DFT results

r2SCAN+rVV10 predicts that an O atom (bonded to Ru, and to Ti of the surface; one of 2 alike) of intact adsorbed RuO4 on clean anatase TiO2(101) (coverage 0.86 per nm²) has a r(O-Ru) of 1.70 Å, a r(O_ads–Ti_surf) of 2.45 Å and a height above the topmost non-hydrogen atom of the adsorbate-free surface of 1.3 Å.